| formula | system | functional | result |
|---|---|---|---|
| third transition state in the aqueous cleavage of the Ge-N bond of Ge(OH)3-NHGe(OH)3 (a cluster model of the oxidised surface of a nitride of Ge) by water | 3 further explicit waters, in pure water, associative path; at this point: Ge-N breaks | ωB97M-V/SMD//B3LYP-D4 | Wiberg bond order (WBO) of the germanium–nitrogen bond to the leaving group 0.15; intrinsic atomic orbital partial charge on the central germanium atom 1.75 e; partial charge on the leaving nitrogen from intrinsic atomic orbital analysis -0.94 e |
| intermediate in the aqueous cleavage of the Ge-N bond of Ge(OH)3-NH2 (a cluster model of the oxidised surface of a nitride of Ge) by HCl | 3 further explicit waters, etchant at 1 mol/L, its parts already together, associative path; at this point: adduct | ωB97M-V/SMD//B3LYP-D4 | Wiberg bond order (WBO) of the germanium–nitrogen bond to the leaving group 0.50; intrinsic atomic orbital partial charge on the central germanium atom 1.60 e; partial charge on the leaving nitrogen from intrinsic atomic orbital analysis -0.75 e; Ge-Cl Wiberg bond order (new bond) 0.58 |